DFT results

Calculations on the (100) surface of Ba3Sn2 [P43212] (13.1 Å film) with DFT (LDA) yield a vacuum work function of 2.77 eV.
With BEEF-vdW, we obtain for the (10-10) CrFe3Nb2 surface [P63/mmc] (film thickness 12.5 Å) (remark: doubtful) a vacuum work function of 4.35 eV.
With DFT-PBEsol, we obtain for the (0001) surface of NbAu4 [R-3m] (11.9 Å film) a vacuum work function of 5.08 eV.
Calculations on an As-for-Se substitution in a sheet of GeSSe (8.33% As substitution) with r2SCAN+D3(BJ) (remark: doubtful) yield a vacuum work function of 4.41 eV.
With HSE12, we obtain for the (100) surface of SrRhCoAs2 [I-4m2] (5.9 Å film) a vacuum work function of 4.18 eV.
Calculations on a (001)-oriented slab of PdV (≈12-Å-thick layer) with DFT-PBEsol yield a vacuum work function of 4.94 eV.
With DFT-PBEsol, we obtain for the (10-10) B6ScV2 surface [P6/mmm] (film thickness 9.1 Å) a vacuum work function of 5.41 eV.
With r2SCAN+rVV10, we obtain for the (10-10) NiP2W surface [P63/mmc] (film thickness 14.4 Å) a vacuum work function of 5.13 eV.
With MS-PBEl, we obtain for a (10-10)-oriented slab of Fe3Sn (≈9-Å-thick layer) a vacuum work function of 4.42 eV.
With r2SCAN+rVV10, we obtain for the (0001) Mg3Zr4 surface [P63/m] (film thickness 9.9 Å) a vacuum work function of 4.12 eV.
Calculations on the (001) AuLa2 surface [Pnma] (film thickness 18.8 Å) with DFT-HSE06 yield a vacuum work function of 2.48 eV.
Calculations on the (001) AuCu8Ni2 surface [C2/m] (film thickness 11.0 Å) with r2SCAN+rVV10 yield a vacuum work function of 4.51 eV.
With DFT-HSE06, we obtain for the (100) AuPtW surface [P4/nmm] (film thickness 5.5 Å) a vacuum work function of 4.95 eV.
Calculations on the (110) surface of Cu4As [I4/m] (12.3 Å film) with DFT (LDA) yield a vacuum work function of 4.52 eV.
Calculations on a (001)-oriented slab of Pt3V (~9 Å thick ({0001} of the parent hexagonal lattice), outermost Pt replaced by Ni) with DFT-r2SCAN (remark: doubtful) yield a vacuum work function of 4.56 eV.
Calculations on the (11-20) Au3Pt surface [R-3m] (film thickness 4.3 Å) with DFT (LDA) yield a vacuum work function of 5.35 eV.